Computed values

Task: estimate the r2SCAN meta-GGA result for orthorhombic B6 O12 Te1(2 1 1) (Pnnm, #58).
Answer: ionization potential 7.5 eV